Calculated properties

| Crystal | Symmetry | System | Theory | Remark | Surface energy [J/m2] |
|---|---|---|---|---|---|
| strontium orthogermanate | Fddd, orthorhombic | (010)-oriented surface, 7.8 Å thick film | MACE-MPA-0 (machine-learned potential) | - | 1.00 |
| HfMoSi4 | P4/mmm, tetragonal | (110)-oriented surface, 9.1 Å thick film | LDA | doubtful: it includes the strain energy of another functional's geometry | 2.06 |
| CrNbTe5 | P2_1/m, monoclinic | (100)-oriented surface, 8.8 Å thick film | r2SCAN | doubtful: it includes the strain energy of another functional's geometry | 0.59 |
| CuNiSr2 | R3m, rhombohedral | (11-20)-oriented surface, 8.3 Å thick film | HISS | doubtful: it includes the strain energy of another functional's geometry | 0.64 |
| La2NiGa6 | Fm-3m | (110) surface, 6.2 Å film | r2SCAN | - | 1.09 |
| Ga5RhZr3 | P-62m, hexagonal | (10-10)-oriented surface, 11.4 Å thick film | PET-OMat-S (machine-learned potential) | - | 1.39 |
| AuPt | Cmmm, orthorhombic | (100)-oriented surface, 9.7 Å thick film | HSE06 | doubtful: it includes the strain energy of another functional's geometry | 1.73 |
| CsCl-type ScZn | - | (110)-oriented surface, 11.7 Å thick film | r2SCAN | - | 1.45 |
| InNi2U2 | P4/mbm, tetragonal | (100)-oriented surface, 3.7 Å thick film | PBEsol | - | 1.73 |
| CoNi2 | C2/c | (010) surface, 11.0 Å film | HSE06 | doubtful: it includes the strain energy of another functional's geometry | 1.71 |
| Fe4MnNi2Pt | Cm, monoclinic | (010)-oriented surface, 6.8 Å thick film | HSE06 | doubtful: it includes the strain energy of another functional's geometry | 1.80 |
| Cu2HgS3SeSi | Cm, monoclinic | (010)-oriented surface, 3.9 Å thick film | PET-OMat-S (machine-learned potential) | - | 0.33 |
| AlNiS2 | I-42d, tetragonal | (110)-oriented surface, 5.5 Å thick film | mBEEF | doubtful: it includes the strain energy of another functional's geometry | 0.25 |
| LiRhSnZr | F-43m, cubic | (110)-oriented surface, 9.0 Å thick film | PBEsol | - | 1.76 |
| Co2Ga4Zr3 | C2/m, monoclinic | (010)-oriented surface, 8.1 Å thick film | HSE06 | doubtful: it includes the strain energy of another functional's geometry | 1.97 |
| tricopper silicide | Pm-3m, cubic | (111)-oriented surface, 10.4 Å thick film | PET-MAD-S 1.6 (machine-learned potential) | - | 1.16 |